Calculated properties

HgZn$_{5}$Se$_{2}$Te$_{4}$ [P3m1]
functional: DFT-LDA
formation energy from the elements: -0.42 eV/atom

MgB$_{2}$Si$_{2}$ [Pnnm]
functional: GGA-PBEsol
formation energy from the elements: 0.15 eV/atom

Li$_{2}$TaNbS$_{6}$ [R3]
functional: PET-MAD-S 1.6 (machine-learned potential)
formation energy from the elements: -1.15 eV/atom

ZrNb$_{4}$C$_{2}$N$_{3}$ [R3m]
functional: PET-MAD-S 1.6 (machine-learned potential)
formation energy from the elements: -1.11 eV/atom

AlInO$_{3}$ [R3c]
functional: DFT-LDA
formation energy from the elements: -2.60 eV/atom

TiSi$_{3}$O$_{8}$ [Fmm2]
functional: MACE-MPA-0 (machine-learned potential)
formation energy from the elements: -3.00 eV/atom

Pd$_{4}$GeSn [P-6m2]
functional: GGA-PBEsol
formation energy from the elements: -0.47 eV/atom

Rb$_{2}$Pd$_{3}$Se$_{4}$ [Fddd]
functional: AM05
remark: doubtful: it includes the strain energy of another functional's geometry
formation energy from the elements: -0.74 eV/atom

Ru2Co3Cu5 [P-6m2]
functional: SevenNet-0 (machine-learned potential)
formation energy from the elements: 0.10 eV/atom

MgCd$_{2}$BeTe$_{4}$ [Cm]
functional: GGA-PBE
formation energy from the elements: -0.49 eV/atom

Na$_{2}$Te$_{3}$ [Cmce]
functional: GGA-PBEsol
formation energy from the elements: -0.52 eV/atom

Ni$_{3}$Cu$_{3}$Sn$_{2}$ [R-3m]
functional: DFT-LDA
remark: doubtful: it includes the strain energy of another functional's geometry
formation energy from the elements: -0.06 eV/atom

MgSnO$_{2}$ [Amm2]
functional: PBE+D3(BJ)
formation energy from the elements: -1.76 eV/atom

ZrVMnOs [F-43m]
functional: PBE+rVV10L
formation energy from the elements: -0.24 eV/atom

PbMn$_{2}$SeTe$_{2}$ [Imm2]
functional: MACE-MPA-0 (machine-learned potential)
formation energy from the elements: -0.24 eV/atom

GeSSe [Imma]
functional: RPBE
remark: doubtful: it includes the strain energy of another functional's geometry
formation energy from the elements: -0.06 eV/atom